Formula & Symmetry & Case & Functional & Formation energy [eV] \\
\hline
HgTaO3 & Pm-3m & neutral Ta vacancy, 40-atom cell, from the pure elements & PBE & 8.3 \\